Simulation summary

r2SCAN gives orthorhombic Ag2ZnSiS4 (Pmn21) a powder d of 6.35 pm/V, a largest d with pump and harmonic polarised alike of 14.2 pm/V and a Miller ratio of 0.057 pm/V.

r2SCAN gives rhombohedral Mg2AlVO6 (R3) a powder d of 8.96 pm/V, a largest d with pump and harmonic polarised alike of 17.9 pm/V and a Miller ratio of 0.152 pm/V.

r2SCAN predicts that hexagonal potassium disulfide (K2S2) (P-62m) has a powder d of 0.07 pm/V, a largest d with pump and harmonic polarised alike of 0.11 pm/V and a Miller ratio of 0.009 pm/V.

r2SCAN predicts that rhombohedral Al7Te10 (R32) has a powder d of 6.51 pm/V, a largest d with pump and harmonic polarised alike of 9.43 pm/V and a Miller ratio of 0.030 pm/V.

r2SCAN predicts that orthorhombic Ag2SiSe3 (Cmc21) has a powder d of 26.2 pm/V, a largest d with pump and harmonic polarised alike of 29.7 pm/V and a Miller ratio of 0.091 pm/V.

r2SCAN predicts that orthorhombic Y3ScO6 (Cmc21) has a powder d of 2.79 pm/V, a largest d with pump and harmonic polarised alike of 4.28 pm/V and a Miller ratio of 0.100 pm/V.

r2SCAN predicts that hexagonal strontium zinc oxysulfide (SrZnOS) (P63mc) has a powder d of 1.78 pm/V, a largest d with pump and harmonic polarised alike of 4.07 pm/V and a Miller ratio of 0.046 pm/V.

r2SCAN gives cubic Cd4Al6MoO16 (I-43m) a powder d of 0.55 pm/V, a largest d with pump and harmonic polarised alike of 0.75 pm/V, a refractive index of 1.725 and a Miller ratio of 0.071 pm/V.

r2SCAN predicts that WMo2Se6 (P3m1) has a powder d of 4.22 pm/V, a largest d with pump and harmonic polarised alike of 6.17 pm/V and a Miller ratio of 0.003 pm/V.

r2SCAN gives monoclinic InGaTe3 (Cc) a powder d of 142 pm/V, a largest d with pump and harmonic polarised alike of 277 pm/V and a Miller ratio of 0.223 pm/V.

r2SCAN predicts that kalsilite KAlSiO4 (P31c) has a powder d of 0.35 pm/V, a largest d with pump and harmonic polarised alike of 0.52 pm/V and a Miller ratio of 0.141 pm/V.

r2SCAN predicts that tetragonal ordered Sr0.5Ca0.5ZnF4 (I-4) has a powder d of 0.02 pm/V, a largest d with pump and harmonic polarised alike of 0.03 pm/V and a Miller ratio of 0.011 pm/V.

r2SCAN gives tetragonal La5AgSe8 (I-4) a powder d of 7.24 pm/V, a largest d with pump and harmonic polarised alike of 9.90 pm/V and a Miller ratio of 0.017 pm/V.

r2SCAN gives (H3O)Al(H5O2)F5·2H2O (Pc) a powder d of 0.06 pm/V, a largest d with pump and harmonic polarised alike of 0.14 pm/V and a Miller ratio of 0.060 pm/V.

r2SCAN gives monoclinic ordered Sc0.25Ga0.75N (Cm) a powder d of 7.93 pm/V, a largest d with pump and harmonic polarised alike of 11.0 pm/V and a Miller ratio of 0.073 pm/V.

r2SCAN predicts that tetragonal CuAlSiSe4 (I-4) has a powder d of 20.6 pm/V, a largest d with pump and harmonic polarised alike of 28.2 pm/V and a Miller ratio of 0.118 pm/V.